Calculated properties

Compound & Space group & Functional & Lowest optical phonon at the zone centre (negative if imaginary) [cm⁻¹] \\
\hline
Ga₃B₂P₃Sb₂ & R3m, No. 160 & r2SCAN & 42.63 \\